crystal, space group, system, method, ¹³C Fermi contact term a [MHz], ¹³C anisotropic hyperfine parameter b (A∥ = a + 2b) [MHz], N↑ − N↓ in the atom's Voronoi cell [electrons], s contribution to the site's PAW-sphere spin magnetisation [electrons], Np↑ − Np↓ in the atom's PAW sphere [electrons]
4H-CSi, P6₃mc, "nearest-neighbor B_C–B_C pair, 4H polytype, charge -1, spin 1/2, on the quasi-cubic site of C and the quasi-cubic site of C, about Cs symmetry, nucleus: C with 4 Si at 1.84 to 1.89 Å, 3.1 Å from the atom with the most spin", HSE06, 1.12, 1.85, 0.017, 0.001, 0.011